dialuminum triselenide (Cc); HSE; theoretical bandgap 2.9 eV; vs experimental value: band gap = 3.1 eV (α, monoclinic)
SrAgP (P63/mmc); HSE; theoretical bandgap 1.0 eV
Pb3GeTe4 (Pm-3m); r2SCAN+rVV10; theoretical bandgap 0.4 eV
MgCd2Te3 (Cc); r²SCAN; theoretical bandgap 1.8 eV
Cu2Sn (P63/mmc); r²SCAN; theoretical bandgap 0.0 eV
SrAg10Al2 (Fmmm); r²SCAN; theoretical bandgap 0.0 eV
ZrRh3Ge2 (P63/mmc); r²SCAN; theoretical bandgap 0.0 eV
ScZr3N (Pm-3m); r²SCAN; theoretical bandgap 0.0 eV
pyrazine (C4H4N2); HSE; theoretical bandgap 3.9 eV
Na2P2S6 (P21/m); HSE; theoretical bandgap 3.1 eV
Ca5V3O12 (Pnma); HSE; theoretical bandgap 0.6 eV
Ga2TeSe2 (I41md); HSE; theoretical bandgap 2.6 eV